Calculated properties

WTi2Si6 in C222 was studied in r2SCAN, where its density equals 6.029 g/cm³, its mean distance to the nearest neighbour equals 2.535 Å, its lattice constant a equals 4.689 Å, its lattice constant b equals 8.118 Å, its lattice constant c equals 6.485 Å and its mean distance from the Ti site to its 10 nearest neighbours equals 2.648 Å.
Within HISS, Ni2W3 in #12 (remark: without LO-TO splitting) is found to have a highest zone-center phonon frequency of 273 cm⁻¹.
BaLiN in #131 was studied in PET-MAD-S 1.6 (machine-learned potential), where its bulk modulus equals 50 GPa.
Within HSE06, VW2HfC4 in #123 (remark: doubtful: it includes the strain energy of another functional's geometry) is found to have a formation energy of -0.23 eV per atom.
Within r2SCAN+rVV10, VZrTi2Ge2 in #115 ((001) plane strained biaxially by -1%) is found to have a computed band gap of 0.00 eV.
PdBaSi3 in #107 was studied in HISS+SOC, where its volume equals 19.5 Å³ per atom.
SrO in #194 was studied in LAK, where its computed band gap equals 3.53 eV. In the lab, SrO (Fm-3m) shows a band gap of 5.8 eV.
Within PBEsol, CuIn2 in P4/mmm is found to have a density of states within about 0.2 eV of the Fermi level of 0.346 states/eV per atom, a mean Fermi velocity of 11.52 10⁵ m/s, a Drude plasma energy (mean over directions) of 8.344 eV, a Drude plasma energy (in the basal plane) of 8.023 eV, a Drude plasma energy (along c) of 8.952 eV and a resistivity times mean free path, ρλ (mean over directions) of 9.072 10⁻¹⁶ Ω m².
CuTi3B4 in #47 was studied in PET-OMAD-S (machine-learned potential) (remark: without LO-TO splitting), where its highest zone-center phonon frequency equals 856 cm⁻¹.
AgYSe2 in #12 was studied in LDA, where its mean electron effective mass equals 0.97 electron masses.
Within PBEsol, BaAl2O4 in Ama2 (+2% biaxial strain in the (001) plane) is found to have an energy relative to the unstrained cell of 6.472 meV/atom and a mean in-plane stress, positive in tension of 3.438 GPa.
Zr2ScKO6 in #44 was studied in r2SCAN-L, where its computed band gap equals 3.82 eV.